Calculated properties

At the r²SCAN+SOC level, Cs3AgSe2 (R-3c, no. 167) shows a spin-orbit-induced spin splitting in the valence band of 0.00 meV, a linear spin-splitting coefficient for holes of 0.00 eV Å, a spin splitting Δ_CB of 0.00 meV and a spin-splitting coefficient α_CB of 0.00 eV Å.
At the r²SCAN+SOC level, KSr3BiO6 (R-3c, no. 167) shows a spin-orbit-induced spin splitting in the valence band of 0.00 meV, a linear spin-splitting coefficient for holes of 0.00 eV Å, a spin splitting Δ_CB of 0.00 meV and a spin-splitting coefficient α_CB of 0.00 eV Å.
At the r²SCAN+SOC level, Sr3SnSe4 (Pmm2, no. 25) shows a spin-orbit-induced spin splitting in the valence band of 28 meV, a linear spin-splitting coefficient for holes of 0.64 eV Å, a spin splitting Δ_CB of 100 meV and a spin-splitting coefficient α_CB of 1.4 eV Å.
According to r²SCAN+SOC, ordered Sn0.25Ge0.75Se (Pmn21, no. 31) has a spin-orbit-induced spin splitting in the valence band of 7 meV and a spin splitting Δ_CB of 7 meV.
According to r²SCAN+SOC, CsPbInF6 (Imma) has a spin-orbit-induced spin splitting in the valence band of 0.00 meV, a linear spin-splitting coefficient for holes of 0.00 eV Å, a spin splitting Δ_CB of 0.00 meV and a spin-splitting coefficient α_CB of 0.00 eV Å.
According to r²SCAN+SOC, C8H11N3O4 (P21, no. 4) has a spin-orbit-induced spin splitting in the valence band of 0.00 meV and a spin splitting Δ_CB of 0.00 meV.
At the r²SCAN+SOC level, AgB2AsO6 (C2/c, no. 15) shows a spin-orbit-induced spin splitting in the valence band of 0.00 meV, a linear spin-splitting coefficient for holes of 0.00 eV Å, a spin splitting Δ_CB of 0.00 meV and a spin-splitting coefficient α_CB of 0.00 eV Å.
According to r²SCAN+SOC, Cs2Nb4O11 (Imma, no. 74) has a spin-orbit-induced spin splitting in the valence band of 0.00 meV, a linear spin-splitting coefficient for holes of 0.00 eV Å, a spin splitting Δ_CB of 0.00 meV and a spin-splitting coefficient α_CB of 0.00 eV Å.
At the r²SCAN+SOC level, SnGeO3 (R-3, no. 148) shows a spin-orbit-induced spin splitting in the valence band of 0.00 meV, a linear spin-splitting coefficient for holes of 0.00 eV Å, a spin splitting Δ_CB of 0.00 meV and a spin-splitting coefficient α_CB of 0.00 eV Å.
According to r²SCAN+SOC, C10H15Br2Cl3O (P21, no. 4) has a spin-orbit-induced spin splitting in the valence band of 0.00 meV and a spin splitting Δ_CB of 0.00 meV.
At the r²SCAN+SOC level, Ca3SbAs (Pmmn, no. 59) shows a spin-orbit-induced spin splitting in the valence band of 0.00 meV, a linear spin-splitting coefficient for holes of 0.00 eV Å, a spin splitting Δ_CB of 0.00 meV and a spin-splitting coefficient α_CB of 0.00 eV Å.
At the r²SCAN+SOC level, CsTl3(SeO3)2 (P-3, no. 147) shows a spin-orbit-induced spin splitting in the valence band of 0.00 meV, a linear spin-splitting coefficient for holes of 0.00 eV Å, a spin splitting Δ_CB of 0.00 meV and a spin-splitting coefficient α_CB of 0.00 eV Å.
At the r²SCAN+SOC level, AgScSe2 (Cm) shows a spin-orbit-induced spin splitting in the valence band of 0.00 meV, a linear spin-splitting coefficient for holes of 0.06 eV Å and a spin splitting Δ_CB of 0.00 meV.
At the r²SCAN+SOC level, CsSn (P-43n, no. 218) shows a spin-orbit-induced spin splitting in the valence band of 7 meV and a spin splitting Δ_CB of 0.00 meV.
At the r²SCAN+SOC level, Li4CaN2 (I41/amd, no. 141) shows a spin-orbit-induced spin splitting in the valence band of 0.00 meV, a linear spin-splitting coefficient for holes of 0.00 eV Å, a spin splitting Δ_CB of 0.00 meV and a spin-splitting coefficient α_CB of 0.00 eV Å.
According to r²SCAN+SOC, Ag2HgICl3 (Cm, no. 8) has a spin-orbit-induced spin splitting in the valence band of 18 meV, a spin splitting Δ_CB of 11 meV and a spin-splitting coefficient α_CB of 0.32 eV Å.
According to r²SCAN+SOC, GaGeAsSe (P3m1) has a spin-orbit-induced spin splitting in the valence band of 41 meV, a linear spin-splitting coefficient for holes of 0.48 eV Å, a spin splitting Δ_CB of 0.00 meV and a spin-splitting coefficient α_CB of 0.08 eV Å.
At the r²SCAN+SOC level, BaLa2TeO7 (P21/c, no. 14) shows a spin-orbit-induced spin splitting in the valence band of 0.00 meV, a linear spin-splitting coefficient for holes of 0.00 eV Å, a spin splitting Δ_CB of 0.00 meV and a spin-splitting coefficient α_CB of 0.00 eV Å.
According to r²SCAN+SOC, CsTl2AgBr4 (Cmcm, no. 63) has a spin-orbit-induced spin splitting in the valence band of 0.00 meV, a linear spin-splitting coefficient for holes of 0.00 eV Å, a spin splitting Δ_CB of 0.00 meV and a spin-splitting coefficient α_CB of 0.00 eV Å.
At the r²SCAN+SOC level, K2TlAl3F12 (R-3m, no. 166) shows a spin-orbit-induced spin splitting in the valence band of 0.00 meV, a linear spin-splitting coefficient for holes of 0.00 eV Å, a spin splitting Δ_CB of 0.00 meV and a spin-splitting coefficient α_CB of 0.00 eV Å.
At the r²SCAN+SOC level, ordered NaSe0.5S0.5 (P-6m2, no. 187) shows a spin-orbit-induced spin splitting in the valence band of 0.00 meV and a spin splitting Δ_CB of 0.00 meV.
At the r²SCAN+SOC level, GeO2 (Cc) shows a spin-orbit-induced spin splitting in the valence band of 3 meV and a spin splitting Δ_CB of 0.00 meV.
At the r²SCAN+SOC level, La3YSe6 (R-3) shows a spin-orbit-induced spin splitting in the valence band of 0.00 meV, a linear spin-splitting coefficient for holes of 0.00 eV Å, a spin splitting Δ_CB of 0.00 meV and a spin-splitting coefficient α_CB of 0.00 eV Å.
According to r²SCAN+SOC, pyrargyrite (Ag3SbS3) (R3c) has a spin-orbit-induced spin splitting in the valence band of 0.00 meV, a spin splitting Δ_CB of 7 meV and a spin-splitting coefficient α_CB of 0.28 eV Å.
According to r²SCAN+SOC, C5H4MgN2O5 (P21, no. 4) has a spin-orbit-induced spin splitting in the valence band of 0.00 meV and a spin splitting Δ_CB of 0.00 meV.
According to r²SCAN+SOC, C16H16N2O5Zn (P-1, no. 2) has a spin-orbit-induced spin splitting in the valence band of 0.00 meV, a linear spin-splitting coefficient for holes of 0.00 eV Å, a spin splitting Δ_CB of 0.00 meV and a spin-splitting coefficient α_CB of 0.00 eV Å.
According to r²SCAN+SOC, InGaO3 (R-3) has a spin-orbit-induced spin splitting in the valence band of 0.00 meV, a linear spin-splitting coefficient for holes of 0.00 eV Å, a spin splitting Δ_CB of 0.00 meV and a spin-splitting coefficient α_CB of 0.00 eV Å.
According to r²SCAN+SOC, GaTaOBr4 (C2, no. 5) has a spin-orbit-induced spin splitting in the valence band of 0.00 meV, a linear spin-splitting coefficient for holes of 0.14 eV Å and a spin splitting Δ_CB of 3 meV.
At the r²SCAN+SOC level, ordered GaAl2O5 (Pnnm, no. 58) shows a spin-orbit-induced spin splitting in the valence band of 0.00 meV, a linear spin-splitting coefficient for holes of 0.00 eV Å, a spin splitting Δ_CB of 0.00 meV and a spin-splitting coefficient α_CB of 0.00 eV Å.
At the r²SCAN+SOC level, Rb2IrH7 (C2/c, no. 15) shows a spin-orbit-induced spin splitting in the valence band of 0.00 meV, a linear spin-splitting coefficient for holes of 0.00 eV Å, a spin splitting Δ_CB of 0.00 meV and a spin-splitting coefficient α_CB of 0.00 eV Å.
According to r²SCAN+SOC, Hg3ZrSe2F6 (P-3m1, no. 164) has a spin-orbit-induced spin splitting in the valence band of 0.00 meV, a linear spin-splitting coefficient for holes of 0.00 eV Å, a spin splitting Δ_CB of 0.00 meV and a spin-splitting coefficient α_CB of 0.00 eV Å.
According to r²SCAN+SOC, LiBaAgSiS4 (I-4, no. 82) has a spin-orbit-induced spin splitting in the valence band of 0.00 meV and a spin splitting Δ_CB of 0.00 meV.